Task: estimate the PBEsol on r²SCAN+rVV10 geometries result for a short-circuited CoAl(110)/Hf0.5Zr0.5O2(001)/CoAl(110) capacitor with a ferroelectric Pca2_1 film (8 cation layers thick, ordered alloy, CsCl-type CoAl strained to match the film, abrupt interfaces, single domain, polarization relative to cubic fluorite) (remark: the same calculation in HSE06 missed its lab check; the electrode is strained by up to 6.9%; sensitive to spin).
Answer: electron barrier (interface that the polarization points away from) 1.20 eV, electron barrier (interface that the polarization points toward) 1.94 eV, hole barrier (interface that the polarization points away from) 2.86 eV and hole barrier (interface that the polarization points toward) 2.12 eV

Task: estimate the LC-ωPBE-D3(BJ)/SMD//B3LYP-D4 result for the aqueous cleavage of the Ge-H bond of GeH(GeH3)2-H (a cluster model of germanium) by two HF (with 3 extra waters treated explicitly, 1 mol L⁻¹ preassembled etchant, direct pathway involving no adduct) (remark: this method missed its lab check).
Answer: Gibbs energy of the reactant complex relative to the separated reactants (25 °C) 28.6 kJ/mol, Gibbs energy of the transition state relative to the separated reactants (Ge-F forms, Ge-H breaks and 4 H transfers, 25 °C) 143.2 kJ/mol and Gibbs energy of the product complex relative to the separated reactants (25 °C) 27.9 kJ/mol